Simulation summary

When an O atom (bonded to 1 Ga and 2 Zn; 3.55 Å from the defect) at interstitial H (charge +1; as a hydroxyl; nearest metals Ga at 2.3 Å, Zn at 2.6 Å, Zn at 2.9 Å, Zn at 3.6 Å and Zn at 3.6 Å) in low-density amorphous structure of InGaZnO4 at 5.53 grams per cubic centimetre is calculated with r²SCAN (remark: such values missed their lab check; a learned potential made the glass; includes a lasting rearrangement of the glass), the quadrupole coupling C_Q of ¹⁷O is 5.30 MHz and the field-gradient asymmetry η is 0.36.